Calculated properties

In2W3O12 (indium tungstate) [Pbcn], (001) biaxial strain, ε = -1.5% by PBEsol (remark: without LO-TO splitting) => highest optical phonon frequency at Γ 1016 cm-1
Cu2Mn [Immm] by PET-OMat-S (machine-learned potential) (remark: doubtful: it relaxed to a cell whose proportions differ from the given one's by over 8%; without LO-TO splitting) => highest optical phonon frequency at Γ 235 cm-1